Simulation summary

Mg2CdZnS4 [#156], P3m1 order with 40% unlike pairs
functional: PBEsol+D3(BJ)
calculated energy gap: 2.01 eV

InB2 [P6/mmm]
functional: HSE06 hybrid DFT
remark: doubtful: it includes the strain energy of another functional's geometry
heat of formation: 0.56 eV atom⁻¹

GeBi2Se2Te2 [#166], at 4 GPa
functional: r2SCAN meta-GGA
a: 4.009 Å
cell parameter along the c axis: 39.91 Å
mass density: 8.105 g/cm^3
average nearest-neighbour interatomic distance: 2.868 Å
smallest first-neighbour distance of bismuth: 2.897 Å
maximum distance from Bi to its first-shell neighbors: 2.897 Å

C10H14O4Pt [#2]
functional: HLE17
calculated minimum vertical band gap: 2.789 eV

Sr3AsClBr2 [#123]
functional: DFT (PBEsol)
Debye characteristic temperature from elastic data: 240.0 K

Pt4NiHg [#123], on the lattice of Pt4NiZn
functional: r2SCAN meta-GGA
near-Fermi-level density of states (DOS, window half-width ≈ 0.2 eV): 0.556 states/eV per atom
spin polarization ratio near the Fermi energy: -23.50 %
largest single-site spin moment (m_max): 0.997 μB
element-resolved orbital moment for the most magnetic element: 0.021 μB

UCr2 [#74]
functional: HSE06 hybrid DFT
calculated energy gap: 0.00 eV

ScCoGeC [#26]
functional: PBEsol+DMFT
largest persistent d-electron local moment in the paramagnet: 0.168 μB
max. d-shell μ_inst: 1.418 μB
quasi-particle mass in units of the bare band mass: 1.206

Co4Pt5Cu [#123], +1% biaxial strain in the (001) plane
functional: r2SCAN meta-GGA
near-Fermi-level density of states (DOS, window half-width ≈ 0.2 eV): 0.742 states/eV per atom
spin polarization ratio near the Fermi energy: -59.61 %
largest single-site spin moment (m_max): 2.214 μB
element-resolved orbital moment for the most magnetic element: 0.103 μB
elastic strain energy: 3.012 meV per atom
average in-plane stress (σ_xx + σ_yy)/2 (tensile > 0): 3.404 GPa

VCuO2 [#194]
functional: DFT (PBEsol)
net spin moment: 0.08 Bohr magnetons per atom

AgCd2GaSe4 [#6]
functional: optB88-vdW
remark: doubtful: it includes the strain energy of another functional's geometry
heat of formation: -0.44 eV atom⁻¹

PtMn [#123], +3% biaxial strain in the (100) plane, other dimensions held
functional: HSE03
net spin moment: 0.00 Bohr magnetons per atom

Ti3Co2Ni [#15]
functional: r2SCAN meta-GGA
atomic volume: 13.2 A^3/atom

Rb2Pb3Te5 [#12]
functional: HSE06 hybrid DFT
remark: doubtful: the gap is so narrow that the bands may be inverted
average electron effective mass: 0.21 mₑ

Ni4S [#114]
functional: r2SCAN meta-GGA
calculated energy gap: 0.00 eV

CsKGe2H6 [#6]
functional: vdW-DF3-opt2
atomic volume: 18.6 A^3/atom

Hf2VS2Se4 [P-3m1], +1.6% uniaxial strain along [0001], other dimensions held
functional: r2SCAN+rVV10
calculated energy gap: 0.00 eV

Na2PtC6N6 [#162]
functional: DFT (PBEsol)
static relative permittivity: 3.9

MgHg4S2Se3 [#160], -0.75% biaxial strain in the (0001) plane
functional: r2SCAN meta-GGA
relative change in the (0001) interplanar spacing: 0.678 %

BaCaCdP2 [#36], on the lattice of BaCaZnP2
functional: SG4
average electron effective mass: 0.35 mₑ

VFe2Al [Fm-3m], -1% biaxial strain in the (001) plane
functional: DFT (PBEsol)
calculated energy gap: 0.00 eV

ZrTa2Fe3 [P4/mmm], no spin
functional: DFT-LDA
near-Fermi-level density of states (DOS, window half-width ≈ 0.4 eV): 1.110 states/eV per atom

NiMnSb2O8 [#65]
functional: SevenNet-0 (machine-learned potential)
atomic volume: 11.3 A^3/atom

Ni5CuP [P4/mmm]
functional: DFT (PBEsol)
atomic volume: 11.0 A^3/atom